TiTaC [R3m], (11-20) surface, 4.6 Å film / DFT (PBE) / vacuum work function 2.9 eV
NbTiCN [No. 156], (11-20) facet, 4.4 Å thick film / vdW-DF-cx / vacuum work function 3.5 eV
hcp palladium [No. 194], (0001) facet, 9.1 Å thick film / DFT (PBEsol) / vacuum work function 5.4 eV; vs measured: Pd (Fm-3m): work function 5.12 eV (given as minus the chemical potential of the bulk metal)
RuTiO4 [No. 65], (1 0 0) facet, 12.9 Å thick film / DFT (PBE) / vacuum work function 5.7 eV
NiPdCo2 [No. 47], (1 1 0) facet, 6.2 Å thick film / DFT (PBE) / vacuum work function 4.9 eV
4H-Ag [P63/mmc], (0001) surface, 7.0 Å film / DFT-LDA (remark: doubtful: the k-mesh, or the interpolation on it, may be too coarse) / vacuum work function 5.0 eV; vs measured: Ag (fcc, Fm-3m): work function 4.26 eV
NbTaC2 [No. 12], (0 1 0) facet, 4.7 Å thick film / DFT (PBEsol) / vacuum work function 4.2 eV
YVAs4 [Pmn21], (100) surface, 7.1 Å film / DFT-LDA / vacuum work function 4.4 eV
PbSiGe2 [No. 160], (11-20) facet, 8.3 Å thick film / DFT (PBEsol) / vacuum work function 4.6 eV
MoW2GeSi5 [No. 8], (0 1 0) facet, 9.1 Å thick film / DFT (PBEsol) / vacuum work function 4.4 eV
Al2GaSb3 [No. 44], (1 0 0) facet, 6.5 Å thick film / revPBE+D3 / vacuum work function 4.6 eV
NbTiGe2Si2 [No. 5], (1 0 0) facet, 8.5 Å thick film / DFT (PBEsol) / vacuum work function 4.3 eV